[DFT (r2SCAN)] AsGa (No. 216), As vacancy at the As-type core of a perfect 60-degree dislocation, Burgers vector 1/2⟨110⟩, line along ⟨110⟩, glide plane (111), core structure: glide set, with a 5/7 ring and a single period, one defect per 16.0 Å of line: distance of the lowest-energy site from the dislocation core centre, charge state -1 = 0.6 angstrom, ΔV/V (Voronoi) of its most favorable site in the clean core (q = -1) = 8.7 %